DFT results

Calculations on a Zn atom (bonded to 4 O; 3.73 Å from the defect) at an O vacancy (charge 0; the missing O was bonded to 2 Ga and 1 Zn; nearest metals In at 2.1 Å, Zn at 2.1 Å, Ga at 2.2 Å, Ga at 2.9 Å and In at 3.2 Å) in a-InGaZnO4 with r2SCAN (remark: such values missed their lab check; a learned potential made the glass; the sign means little, as η is near 1) yield a quadrupole coupling C_Q of ⁶⁷Zn of -24.9 MHz and a field-gradient asymmetry η of 0.94.